Computed values

With rev-vdW-DF2, we obtain for the elementary step Al(CH₃)₂Cl* → Al(CH₃)₂* + Cl* on the Al termination of Al₃Ta(110) at 17.9 nm⁻² Ta precoverage (lateral cell area: 1.4 nm²) (remark: this method missed its lab check on clean surfaces' barriers; a bond is so stretched that an adsorbate may be little more than its pieces; an adsorbed state may be short-lived; it may split as it lands; no saddle was found on the path) an E_max(proposed path) − E(adsorbed reactant) of 0.24 eV.
Calculations on the elementary step SiHCl₂* + * → SiHCl* + Cl* on tetragonal MoSi₂(112) with Si termination with r²SCAN+rVV10//rev-vdW-DF2 (remark: the same calculation in rev-vdW-DF2 missed its lab check; no saddle, as the path falls straight to the products) yield an E_max(proposed path) − E(adsorbed reactant) of 0.27 eV.
Calculations on the reaction Al(C2H5)3* → Al(C2H5)2* + C2H5* on Al/Ir-terminated IrAl(110) precovered with 2.9 CH2CHCH2 per nm² (1.02 nm² cell) with rev-vdW-DF2 (remark: this method missed its lab check on clean surfaces' barriers; an adsorbed state may be short-lived; it may split as it lands; the barrier may be too high, as the path starts above the reactants' lowest state; the layer rearranges into a higher form than its reference, and a lower one may exist; no saddle was found on the path) yield an E_max(proposed path) − E(adsorbed reactant) of 1.02 eV.
Calculations on the reaction AlH(Me-amd)* → Al(Me-amd)* + H* on Ni(111) (Me-amd: N,N'-dimethylacetamidinate) with RPBE//rev-vdW-DF2 (remark: no saddle, as the path falls straight to the products; the top lies below the separated reactants or products) yield an E_max(proposed path) − E(adsorbed reactant) of -0.10 eV.